crystal, symmetry, system, method, calculated band gap Eg [eV]
BeCN2, "I-4m2, No. 119", +4.5% biaxial strain in the (001) plane, HSE06, 5.26